Compound  Symmetry  System  Functional  EA [eV]
ordered Sn0.5Si0.5O2 (100) surface  #31  5.9 Å slab  HSE06@PBE  5.81